Computed values

[AM05] collapsed tetragonal LaFe₂As₂ (I4/mmm) (remark: without LO-TO splitting): top zone-centre optical mode = 326 cm⁻¹